trigonal AlPSiS in P3m1 was studied in PET-MAD-S 1.6+D3(BJ) (machine-learned potential), where its bulk elastic modulus equals 37 GPa.